First-principles data

* Sc2Ti3Si4 (space group P21/c): r2SCAN average interband ε₂ between 800 and 2500 nm 32
* RhPtGa4 (space group P4/mmm): r2SCAN average interband ε₂ between 800 and 2500 nm 23
* orthorhombic ThNbC2 (space group Pnma): r2SCAN average interband ε₂ between 800 and 2500 nm 24
* TaPd5P (space group P4/mmm): r2SCAN average interband ε₂ between 800 and 2500 nm 32
* monoclinic Hf2Pd3 (space group C2/m): r2SCAN average interband ε₂ between 800 and 2500 nm 33
* orthorhombic Pd3Cu2As (space group Cmmm): r2SCAN average interband ε₂ between 800 and 2500 nm 49
* tetragonal La2Pd3ZnAs4 (space group P-4m2): r2SCAN average interband ε₂ between 800 and 2500 nm 27
* BaZnGa3 (space group I-4m2): r2SCAN average interband ε₂ between 800 and 2500 nm 24